DFT results

According to DFT-r2SCAN, γ-CuBr (F-43m) has a net spin moment of 0.00 Bohr magnetons per atom. According to r²SCANh, Sr8Se5S2 (I4/mmm, tetragonal) has a net spin moment of 0.00 Bohr magnetons per atom. According to DFT-r2SCAN, Co6Mn3Ge2P (P-3m1, trigonal) has a net spin moment of 1.33 Bohr magnetons per atom. At the r²SCAN+rVV10 level, Pb2FeSb (C2/m, monoclinic) (remark: the magnetic order is undecided) shows a net spin moment of 0.67 Bohr magnetons per atom.